Simulation summary

Crystal, Space group, System, Theory, Remark, Result
La3Rh4Ge4, Immm, "r2SCAN structure, axes a < b < c", r2SCAN with spin–orbit coupling + Boltzmann transport with a constant mean free path, the same calculation in r2SCAN missed its lab check; so anisotropic that a polycrystal's value can lie far from the mean, "ordinary R_H at 295 K (H ∥ a, low-field limit, negative if electron-like) 9.16 ×10⁻¹⁰ m³/C; ordinary low-field Hall coefficient R_H for B ∥ b at 295 K (negative for electrons) 0.426 ×10⁻¹⁰ m³/C; low-field ordinary Hall coefficient R_H at 295 K for B ∥ c -3.48 ×10⁻¹⁰ m³/C; low-field ordinary Hall constant at 295 K, averaged over field directions (positive if hole-like) 2.04 ×10⁻¹⁰ m³/C"
"Mn interstitial in hydrogenated amorphous silicon nitride (a-SiN:H, 20 at.% H)", -, "charge +2, Fermi level at mid-gap, mean over cells' lowest sites", DD-PBE0 on r2SCAN geometries, not checked against measurements; the glass is a bond-switching model; the guest binds to a flaw of the glass in some cells, solution energy relative to a free Mn atom -1.53 eV
germanium, -, "substitutional boron neighboring substitutional phosphorus (B_Ge–P_Ge), at the measured lattice, charge 0, C3v symmetry, atom: the defect's B, with 1 P and 3 Ge as neighbours", r²SCAN, -, Einstein wavenumber ν̃_E in the stiffest direction with the remaining atoms held fixed 504 cm^-1; middle principal Einstein frequency of the atom with the rest of the lattice held fixed 503 cm^-1; Einstein wavenumber along the softest principal axis (all other atoms fixed) 475 cm^-1
polar o-Hf0.5Zr0.5O2 co-doped on the cation sublattice with Sc (12.5%) and Mo (6.25%), -, "stress-free, one quasi-random Hf13Zr13Sc4Mo2O64 cell, uniform polarization reversal with oxygen crossing the cation planes, through Pbcm", r2SCAN+rVV10, -, V‡ per cation site 32.43 Å3; computed E_g (at the transition state) 1.5 eV
"bare Si(100), with buckled dimers (p(2×2))", -, "C atom (bonded to 3 H and Pt; C-Pt 2.12 Å; one of 2 alike) of intact adsorbed Pt(MeCp)Me3, coverage 0.85 per nm²", r2SCAN+rVV10, "partly dissociated, with a bond stretched by over 18%; at best metastable, as a reacted form is lower", shortest C-H bond distance 1.09 Å; longest C–H bond length 1.10 Å; vertical distance above the highest heavy atom of the adsorbate-free surface 2.4 Å
reaction Mo((CH3)3CN)2(N(CH3)2)2* → Mo((CH3)3CN)2(CH3NCH2)(N(CH3)2)* + H* on Si-terminated tetragonal MoSi2(112) precovered with 19.4 Mo per nm², -, 1.65 nm² cell, harmonic transition-state theory on r2SCAN+rVV10//rev-vdW-DF2, "the same calculation in rev-vdW-DF2 missed its lab check on clean surfaces' barriers; only an estimate, as no saddle converged; may be too fast, as any rise to the separated fragments isn't counted", common logarithm of the reaction probability per molecule striking the surface from the gas at 300 °C 0.0
CO* → C* + O* reaction on the mixed aluminum/cobalt-terminated CoAl(110) carrying 6.6 CO nm⁻², -, 0.91 nm² cell, harmonic transition-state theory on RPBE//rev-vdW-DF2, "the layer rearranges into a higher form than its reference, and a lower one may exist", "log₁₀ of the forward rate constant k_f (s⁻¹) at 200 °C -11.1; log₁₀ of the forward rate constant k_f (s⁻¹) at 300 °C -7.0; log₁₀ of the forward rate constant k_f (s⁻¹) at 400 °C -4.2; log10 of the reverse rate constant in s⁻¹ at 300 °C, per site at unit coverages -3.1"
"diamond(100)-(2×1), with one H on each dimer atom, after replacing 4.0 H per nm² by Br", -, "removal of one surface atom as CBr4(g), 1.01 nm² cell", rev-vdW-DF2//r2SCAN+rVV10, not checked against measurements; an upper bound, "removal energy at the easiest site found, with any ligands taken from the surface 12.96 eV"
clean monoclinic HfO2(001) surface, -, "C atom (bonded to H, O and 2 C) of intact adsorbed AlMe2(OiPr), coverage 0.95 per nm²", r2SCAN+rVV10, "the surface is metastable, as it has a lower form; at best metastable, as a reacted form is lower; a bond of the surface opens", interatomic distance between bonded C and H atoms 1.10 Å; interatomic distance between bonded C and O atoms 1.49 Å; length of the C–C bond 1.51 Å; vertical distance above the highest heavy atom of the adsorbate-free surface 2.3 Å
"aqueous cleavage of the Ge-Ge bond of Ge(OH)-Ge at a corner of a ten-atom cage cut from germanium and capped with H, as on a (111) face (a cluster model of germanium) by F⁻", -, "3 further explicit waters, etchant at 1 mol/L, direct path with no adduct", r2SCAN-D4/SMD//B3LYP-D4, "this method missed its lab check; no saddle was found, so a constrained structure stands in for it", "free energy of TS1 (forming Ge-F, breaking Ge-Ge) relative to isolated reactants at 25 °C 110.0 kJ mol⁻¹"
Al3O3N with an amorphous structure, -, "reaction Al-N + NH3 → Al-NH2 + H-N of one molecule with one Al-N bond, lowest found in a search over such bonds", rev-vdW-DF2 on r2SCAN+rVV10 geometries, the same calculation in r2SCAN+rVV10 missed its lab check on reaction energies; a learned potential made the glass; the search is unsure in glasses with a metal; the attacked bond doesn't fully break, E(product) − E(empty glass) − E(free molecule) -0.90 eV
amorphous In-Ga-Zn oxide (In:Ga:Zn = 1:3:6), -, "Zn atom (bonded to 5 O at 1.95 to 2.36 Å), defect-free, quenched sample 5", LAK on r2SCAN geometries, such values missed their lab check; a learned potential made the glass, ⁶⁷Zn quadrupolar coupling constant C_Q -31.1 MHz
zinc(II) oxide, -, "silver substituting for zinc neighboring lithium substituting for zinc (Ag_Zn–Li_Zn), charge 0, spin 1, about Cs symmetry", PBEsol on HSE06 geometries, -, integrated spin density summed over all Ag sites 0.50 electrons; integrated spin density summed over all Li sites 0.00 electrons; integrated spin density summed over all O sites 1.32 electrons; integrated spin density summed over all Zn sites 0.18 electrons
reaction Ru(cymene)(chd)* → Ru(cymene)* + chd* on Ru(0001) precovered with 3.8 NH per nm², -, "1.59 nm² cell, chd: 1,3-cyclohexadiene, cymene: p-cymene", r2SCAN+rVV10//rev-vdW-DF2, "the same calculation in rev-vdW-DF2 missed its lab check on clean surfaces' barriers; the path may rise further; only an estimate, as no saddle converged", reaction barrier measured from the adsorbed reactant 1.16 eV
gas-phase reaction RhHF5 + H2 → RhH2F4 + HF, -, -, ωB97X-D3(BJ), -, length of the H-H bond of the second reactant that undergoes reaction 0.76 Å; second-reactant H–H Mayer bond order for the bond that reacts 1.00
outward B transport at the MnP-type RhSi(011) surface terminated by Si, -, "axes b < a < c, 1.3 B atoms/nm², from its most stable site up to 2.15 Å deep to that on the surface", rev-vdW-DF2, "not checked against measurements; metastable, as a structure with a displaced host atom lies lower", "E_a (overall, without ZPE) 0.70 eV; ZPE correction to E_a -0.01 eV; pre-exponential factor at 300 °C 6e+12 s⁻¹"
the reaction HCN* → CN* + H* on Al/Cu-terminated θ-CuAl2(101), -, -, harmonic transition-state theory on rev-vdW-DF2, this method missed its lab check on barriers; a much lower path may exist, "log₁₀ of the forward rate constant k_f (s⁻¹) at 200 °C 0.3; log₁₀ of the forward rate constant k_f (s⁻¹) at 300 °C 2.8; log₁₀ of the forward rate constant k_f (s⁻¹) at 400 °C 4.6; log10 of the reverse rate constant in s⁻¹ at 300 °C, per site at unit coverages 4.8; common logarithm of the reaction probability per molecule striking the surface from the gas at 300 °C -1.5"
"In-Ga-Zn oxide (amorphous, 1:3:2 metal atomic ratio)", -, "O atom (bonded to 1 In, 1 Ga and 1 Zn; 3.75 Å from the defect) at an O vacancy (charge +2; the missing O was bonded to 2 Ga and 1 Zn; nearest metals Ga at 1.9 Å, Zn at 2.1 Å, Ga at 2.6 Å, Ga at 3.2 Å and Zn at 3.3 Å)", r²SCAN, such values missed their lab check; a learned potential made the glass, ¹⁷O quadrupole coupling constant (C_Q) 3.67 MHz; η (EFG) 0.64
"3C-SiC(001)-2×1, otherwise covered with H", -, "reaction SiH3* → SiH3(g) (desorption of a radical) at a surface Si atom, a neighbouring Si bears H, 1.52 nm² cell", r2SCAN+rVV10, not checked against measurements, calculated desorption energy 2.97 eV
the reaction TiCp2* → Ti(Cp)* + (Cp)* on N/Ti-terminated TiN(100), -, -, harmonic transition-state theory on r2SCAN+rVV10//rev-vdW-DF2, the same calculation in rev-vdW-DF2 missed its lab check on barriers; the saddle has no imaginary mode on a rigid slab; DFT didn't follow the whole path, "log₁₀ of the forward rate constant k_f (s⁻¹) at 200 °C 8.7; log₁₀ of the forward rate constant k_f (s⁻¹) at 300 °C 9.6; log₁₀ of the forward rate constant k_f (s⁻¹) at 400 °C 10.3; log10 of the reverse rate constant in s⁻¹ at 300 °C, per site at unit coverages 9.5"
W(CH3)Br4/W(110), -, -, rev-vdW-DF2, "some starts fell apart, so it may be short-lived", shortest tungsten-tungsten bond from adsorbate to surface 2.69 Å; minimum bond length from adsorbed-species bromine to surface tungsten 2.56 Å; minimum bond length from adsorbed-species carbon to surface tungsten 2.26 Å; maximum W-Br bond length within the adsorbate 2.78 Å; W–C bond length in the adsorbate 2.37 Å; W–H bond length in the adsorbate 2.02 Å
the reaction cyclo[CCH(O)CH2CH2CCHCH2CH2]* → cyclo[CCCH2CH2CCH(O)CH2CH2]* + H* on Ir(100), -, -, RPBE//rev-vdW-DF2, -, reaction barrier measured from the adsorbed reactant 0.27 eV
bare Pnma-NiSi(010) (shortest cell edge along b), -, "C atom (bonded to 3 H and N; one of 4 alike) of intact adsorbed Hf(NEtMe)4, coverage 0.44 per nm²", PBEsol ΔSCF on r2SCAN+rVV10 geometries, "its lab check passed, but had no case like this; the thin slab distorts; the surface is metastable, as it has a lower form; a charge-transfer final state, so the main line may lie higher", "binding energy of the C 1s photoemission line (zero at the Fermi level, calibrated using one measured line) 286.28 eV"
shorted MIM capacitor with a wurtzite Al0.67Sc0.33N(0001) dielectric and Mo(110) electrodes, -, "8 cation planes thick, ordered alloy with zigzag chains of the rarer cation, bcc Mo strained to fit the film, abrupt single-domain model, polarized from bottom to top, with one N vacancy in the layer of cation plane 7 from the bottom, one per 83 Å², neutral cell, planes counted from the interface that the polarization points away from", r2SCAN+rVV10, not checked against measurements, PDOS of cation plane 7 at the Fermi level 0.014 per eV per cation; PDOS of cation plane 8 at the Fermi level 0.063 per eV per cation